First-principles data

The complex formed by the H interstitial and the O self-interstitial in monoclinic HfO2 (space group P2_1/c) (charge -1, C1 symmetry, local vibrational mode: the 3rd highest of 3, a bend or wag of H across its bond to O) was studied in r²SCAN (remark: may lie within the host's longitudinal optical band), where its harmonic vibrational frequency equals 856 cm-1 and its harmonic LVM frequency with the defect's ¹⁶O replaced by ¹⁸O equals 851 cm-1.
The etch step (*O)2SiF2 + CF2(g) → (*O)SiF2-CF2-*O (CF2 inserting into the Si-O back bond; once the site has reacted with 1 HF) on low-cristobalite SiO2(101) surface with 4.9 F per 100 Å² (simulation box with 1.63 nm² in-plane area) was studied in transition-state theory on RPBE//r2SCAN+rVV10 (remark: r2SCAN+rVV10 missed its lab check on barriers), where its log10 of the reaction rate per free site in s⁻¹ from the gas phase at 1 Torr and 25 °C equals -14.1, its log10 of the reaction rate per free site in s⁻¹ from the gas phase at 1 Torr and 250 °C equals -7.8 and its log10 of the reaction rate per free site in s⁻¹ from the gas phase at 1 Torr and 600 °C equals -4.2.